Computed values

crystal & symmetry & case & method & remark & result \\
\hline
NiUO4 & Imma & (001) surface & r2SCAN+U & - & E$_{surf}$ 0.6 J m⁻² \\
NiYGe$_{3}$ & Cmmm, #65 & - & r2SCAN, harmonic & - & maximum phonon frequency (r2SCAN) 310 cm-1; lowest cell-doubling phonon frequency (r2SCAN, negative if imaginary) 34 cm-1; r2SCAN first phonon gap ω$_{top}$/ω$_{bottom}$ (no gap = 1) 1; harmonic vibrational heat capacity per unit volume at 298 K calculated with r2SCAN 2.176 MJ/(m³·K) \\
(110) AuCu3-type Ga$_{3}$Sc surface & - & - & r²SCAN & - & electron work function 4.1 eV \\
AgGaTe2 & I-42d & - & strained cells' levels (r2SCAN, without spin-orbit coupling) & - & DP constant for holes 2.7 eV \\
FeB2O4 & P-1 & - & r2SCAN+U & without scattering by spins & κ$_{L}$ along a at 300 K (BTE, r2SCAN+U) 18.64 W/mK; lattice contribution to the thermal conductivity along b at 300 K (Peierls–Boltzmann equation, r2SCAN with a Hubbard U correction) 10.53 W/mK; lattice thermal conductivity along the c axis at 300 K (BTE, r2SCAN+U) 10.38 W/mK; r2SCAN+U Boltzmann-transport lattice thermal conductivity κ$_{l}$ along the highest-κ direction at 300 K 18.71 W/mK; average κ$_{L}$ at 300 K without isotope scattering (r2SCAN+U, phonon BTE) 13.32 W/mK \\
Sr2PtAs2 & C2/m & - & Ziman's formula (on r2SCAN's electron-phonon coupling, with PBEsol's spin-orbit correction) & - & phonon-limited TCR at 300 K (r2SCAN, including any SOC correction) 0.344 % per K \\
InAsSe & Pnma & - & r2SCAN+rVV10 & - & LTC in the direction of easiest heat flow at 300 K from the phonon Boltzmann equation at the r2SCAN level 10.88 W/mK \\
MgGa2N2 & R-3m & - & strained cells' levels (r2SCAN, without spin-orbit coupling) & - & DP constant for holes 5.1 eV \\